Computed values

amorphous Ga-Zn-O with Ga:Zn = 5:1, O atom (bonded to 3 Ga; 2.46 Å from the defect) at an O vacancy holding two H (charge 0; as two H on metals; the missing O was bonded to 3 Ga; nearest metals Ga at 1.7 Å, Ga at 1.9 Å, Ga at 2.3 Å, Ga at 3.3 Å and Ga at 3.4 Å) | r2SCAN (remark: not checked against measurements; a learned potential made the glass; with the core hole its sign may differ) | initial-state O 1s binding-energy shift (relative to its element's mean in the defect-free film) 0.39 eV | initial-state O 1s binding-energy shift (relative to the same atom without the defect) -0.12 eV
wurtzite AlN with 16.7% Zn and 16.7% Hf on the cation sublattice, (0001) film at +3% biaxial strain, one quasi-random Al32Zn8Hf8N48 cell, uniform polarization reversal through the layered hexagonal structure | LDA (remark: the same calculation in r2SCAN+rVV10 missed its lab check; real films switch at far lower fields) | intrinsic coercive field from the path's steepest slope (forward) 13.9 MV/cm | intrinsic coercive field from the path's steepest slope (backward) 13.4 MV/cm
rutile titanium(IV) oxide, iron on the titanium site, charge -1, spin 5/2, about D2h symmetry, nucleus: Ti with 6 O at 1.90 to 2.05 Å, 3.51 Å from the atom with the most spin, mean of 4 alike | r2SCAN on HSE06 geometries | net spin on the atom (in its Voronoi cell) 0.016 electrons
wurtzite aluminium nitride (#186), defect pair of yttrium on the aluminum site and zirconium on the aluminum site, charge -1, spin 1, about Cs symmetry, nucleus: Al with 4 N at 1.80 to 1.92 Å, 3.23 Å from the atom with the most spin, mean of 2 alike | PBEsol on HSE06 geometries (remark: sensitive to the k-mesh; the isotropic part lacks core polarization) | isotropic ²⁷Al hyperfine coupling a 9.27 MHz | axial ²⁷Al hyperfine coupling b (A∥ = a + 2b) 0.53 MHz